compound, space group, case, method, remark, result
Ga2FeTe4, "P-42m, no. 111", at 6 GPa, r2SCAN+rVV10, -, largest local magnetic moment (spin contribution) 3.203 Bohr magnetons
ordered Hf0.5Ti0.5N, "P4/mmm, no. 123", at 6 GPa, PET-OMat-S (machine-learned potential), without LO-TO splitting, ω_max(Γ) 555 1/cm